First-principles data

HSE06 hybrid DFT predicts that RbFe2AuBr8 in P-1 has a theoretical band-gap energy of 2.34 eV. r2SCAN meta-GGA gives Y2Pt2Zn in Immm a G-modulus of 40.5 GPa, a Young's modulus (Y) of 109 GPa, a Poisson's ratio (μ) of 0.35, a crystal density of 10.2 g/cc, a bulk modulus −V(∂P/∂V) of 118 GPa and a universal elastic anisotropy (A_U) of 0.72.